DFT results

amorphous InGaZnO4, Ga atom (bonded to 4 O; 3.65 Å from the defect) at an O vacancy (charge +2; the missing O was bonded to 2 In and 1 Zn; nearest metals Zn at 2.0 Å, In at 2.1 Å, In at 2.3 Å, Zn at 2.7 Å and Zn at 3.1 Å)
functional: LAK on r²SCAN geometries
remark: such values missed their lab check; a learned potential made the glass
quadrupole coupling C_Q of ⁷¹Ga: -17.0 MHz